First-principles data

amorphous SiO2 with 4.1 OH per nm², band of the bend of OH bonded to Si (the highest in wavenumber of 3 such; one mode per cell) at the reacting site after the step O-H* + SiH3(NiPr2) → O-SiH3* + HNiPr2, 1.5 nm² cell by PBEsol (remark: not checked against measurements; one small patch, and a learned potential made the glass; the product may have lower forms; rough, from few k-points) => infrared intensity (per cell, summed over both in-plane directions) 180 km/mol
Si(001)-(2×1) surface covered with adsorbed hydrogen, band of the bend of GeH bonded to Ge and two Si (4 modes per cell) at the reacting site before the step BH3(g) + H* → BH2* + H2(g) (at a surface Ge atom next to Ge), slab model with a cell area of 2.4 nm² by r²SCAN+rVV10 (remark: not checked against measurements) => infrared intensity (per cell, field normal to the surface) 0.2 km/mol
clean β-Si3N4(0001) slab, band of the Si-N stretch of N bonded to two C and Si (mixed with the symmetric N-C stretch of CH3 bonded to N; one mode per cell) at the reacting site after the step SiMe3(NMe2) → SiMe3* + NMe2*, slab model with a cell area of 1.5 nm² by r²SCAN+rVV10 (remark: not checked against measurements; the product may have lower forms) => infrared intensity (per cell, field normal to the surface) 3.2 km/mol